Computed values

DFT-HSE06 run on La2Pd4Sb3As (P-4m2), neutral Sb-on-Pd antisite (site 3 of 3), 30-atom cell finished: density of states within about 0.4 eV of the Fermi level = 0.348 states/eV per atom
rVV10 run on Pt3S2Se2Te2 (C2/m) finished: density of states within about 0.4 eV of the Fermi level = 0.308 states/eV per atom
DFT-HSE06 run on VSi2 (P3212), Zn substituting for Si, 1 in 18 finished: density of states within about 0.4 eV of the Fermi level = 0.304 states/eV per atom
DFT-r2SCAN run on PdRhLa2Ge4 (Pm) finished: density of states within about 0.4 eV of the Fermi level = 0.449 states/eV per atom
GAM run on Zr2GaSb3 (P-4m2), Pb substituting for Ga, 1 in 4 finished: density of states within about 0.4 eV of the Fermi level = 0.402 states/eV per atom
DFT-PBEsol run on Sc2RuAl3 (P63/mmc), Cd substituting for Al, 16.7% Cd (remark: doubtful: the average over energy may be far from the value at the Fermi level itself, and can even change the other way) finished: density of states within about 0.4 eV of the Fermi level = 0.666 states/eV per atom
DFT-PBEsol run on Ni4MnSc (F-43m), Li at the Ni position, 1/16 substitution finished: density of states within about 0.4 eV of the Fermi level = 0.838 states/eV per atom, spin polarisation near the Fermi level = -31.83 %, net spin moment of the cell = 20.31 μB, largest spin moment on one atom = 3.789 μB
DFT (LDA) run on AlNb4C3 MAX phase, P at the C position (site 1 of 2), dopant: P, 16.7% finished: density of states within about 0.4 eV of the Fermi level = 0.421 states/eV per atom